La6RhCo (space group R-3), Ru_{Rh} defect, substitution level 1/4 / PET-OMat-S (machine-learned potential) / energy of substitution: 0.72 eV
Ir2NiO6(001) slab (space group P42/mnm), t_film = 18.5 Å / PBEsol+DMFT / maximum dynamically screened moment of a d shell in the paramagnetic state: 1.812 μ_B / maximum instantaneous local moment of a d shell: 1.880 μ_B
Mo2SeTe3 (space group P2/m), P_{Se} defect, substitution level 1/4 / MACE-MPA-0 (machine-learned potential) (remark: doubtful: it includes the strain energy of another functional's geometry) / energy of substitution: 0.99 eV
In3As2Sb (space group Cmc21), (110) surface, 8.6 Å film / DFT-r2SCAN / average nearest-neighbor distance ⟨dNN⟩: 2.640 Å / distance between the top and bottom atomic planes of the slab: 8.469 Å / shortest interatomic distance d_min: 2.569 Å
Hf4RuRh3 (space group I4/mmm), Ta_{Hf} defect, substitution level 1/16 / DFT-r2SCAN / near-Fermi-level density of states (DOS, window half-width ≈ 0.4 eV): 0.759 states/eV per atom
Ba2SeTe (space group R-3m) / DFT (LDA) (remark: doubtful: it includes the strain energy of another functional's geometry) / formation enthalpy: -1.90 eV atom⁻¹
Rb2PoCl6(101) slab (space group I4/m), t_film = 6.0 Å / DFT-HSE06 / conduction band minimum below the vacuum level: 2.98 eV
Sc2ZrTaNi8Ga4 (space group Imm2) / DFT-PBEsol / average volume per atom: 13.8 Å3/atom
rutile VO2 (space group P42/mnm), P substituting for O, 1 in 16 / PBEsol+DMFT / maximum dynamically screened moment of a d shell in the paramagnetic state: 1.268 μ_B / maximum instantaneous local moment of a d shell: 1.805 μ_B
SrGa6 (space group P4/mmm), Hg substituting for Ga (3-fold site), 1 in 24 / DFT-r2SCAN / energy of substitution: 0.22 eV
SrAg2Al3 (space group P6/mmm) / r2SCAN+D3(BJ) / near-Fermi-level density of states (DOS, window half-width ≈ 0.4 eV): 0.254 states/eV per atom
MgHfRh4Zn2 (space group P4/mmm), V_{Mg}⁰ defect, 32-atom simulation cell / DFT-PBEsol / near-Fermi-level density of states (DOS, window half-width ≈ 0.4 eV): 0.528 states/eV per atom
Mg2YAg (space group F-43m) / SevenNet-0 (machine-learned potential) / average volume per atom: 22.8 Å3/atom
YRhAl4Ge2(11-20) slab (space group R-3m), t_film = 4.1 Å / DFT-PBEsol / surface energy γ: 1.29 J/m^2
La3FeGa3Ge2 (space group P31m), Ga_{Ge}⁰ defect, 27-atom simulation cell / DFT-PBEsol / near-Fermi-level density of states (DOS, window half-width ≈ 0.4 eV): 0.600 states/eV per atom
SrPbTi6O14 (space group Pm) / DFT-r2SCAN / conduction-band effective mass: 2.01 m_e
Zr2IrP (space group P21/m) / DFT (LDA) (remark: doubtful: it includes the strain energy of another functional's geometry) / formation enthalpy: -1.12 eV atom⁻¹
C14 NbCo2 (space group P63/mmc), Ta substituting for Nb, 1 in 12 / r2SCAN+rVV10 (remark: doubtful: it includes the strain energy of another functional's geometry) / energy of substitution: -0.09 eV
In4Ga2P3Sb3 (space group P1) / DFT-r2SCAN / a: 4.287 Å / b lattice parameter: 8.664 Å / c: 9.620 Å
BiF2Cl (space group Cmcm) / HSEsol / theoretical band gap: 4.45 eV
Sc2VNi9 (space group P4/mmm), W_{V} defect, substitution level 1/4 / r2SCAN+rVV10 / near-Fermi-level density of states (DOS, window half-width ≈ 0.4 eV): 0.593 states/eV per atom
LaSeCl(100) slab (space group Pnma), t_film = 15.0 Å / DFT-PBEsol / conduction band minimum below the vacuum level: 4.55 eV
NbWMoSe6 (space group Cm) / HSE06+D3(BJ) / near-Fermi-level density of states (DOS, window half-width ≈ 0.4 eV): 0.270 states/eV per atom
ScCr2Te4(001) slab (space group C2/m), t_film = 18.4 Å / DFT-PBEsol / net magnetic moment μ: 0.97 Bohr magnetons per atom
SrRh2As2(101) slab (space group I4/mmm), t_film = 15.2 Å / HISS / E_vac − EF: 4.41 eV
Ga2Al6N4Sb3As (space group Cm) / DFT-PBEsol / D_calc: 4.573 g cm⁻³ / average nearest-neighbor distance ⟨dNN⟩: 2.136 Å / a: 12.88 Å / b lattice parameter: 8.199 Å / c: 6.251 Å / conventional unit cell angle β: 118.6 degrees
WMo2S3Te3 (space group Cm) / r2SCAN+D3(BJ) / formation enthalpy: -0.58 eV atom⁻¹
Ca3Ag2Al7 (space group R-3m), Pd_{Ag} defect, substitution level 1/8 / DFT-PBEsol / energy of substitution: -1.22 eV
Sc3Pd2 (space group P4/mbm) / DFT-HSE06 (remark: doubtful: it includes the strain energy of another functional's geometry) / formation enthalpy: -0.82 eV atom⁻¹
AlInSb2 (space group Amm2) / DFT-PBEsol / theoretical band gap: 0.00 eV
V4C3 (space group R-3m) / DFT (LDA) / theoretical band gap: 0.00 eV
BaRuIrAs2(100) slab (space group I-4m2), t_film = 6.1 Å / DFT-PBEsol / near-Fermi-level density of states (DOS, window half-width ≈ 0.2 eV): 0.617 states/eV per atom